First-principles data

the gas-phase dissociative ionization e⁻ + Si(NH2)(NMe2)3 → Si(NH2)(NMe2)2⁺ + NMe2 + 2 e⁻ | r2SCAN-D4//ωB97X-D3(BJ) (remark: not checked against measurements) | thermochemical threshold energy at 0 K: 8.96 eV
a-SiO2 with an OH site density of 4.1 sites/nm², reaction O-H* + MoO2Cl2 → O-MoO2Cl* + HCl at a full inhibitor layer of hexamethyldisilazane (bound by SiMe3(NHSiMe3) + H* → SiC3H9* + SiC3H11N; 2.8 per nm²), 1.45 nm² cell | optB88-vdW//r2SCAN+rVV10 (remark: not checked against measurements; one patch of a glass that a learned potential made; the slab has a lower form) | transition-state energy (relative to the separated reactants): 0.72 eV | activation barrier (from the adsorbed state): 1.26 eV | reaction energy (from the separated reactants to the adsorbed products): 0.07 eV | reaction energy (from the separated reactants to the separated products): 0.28 eV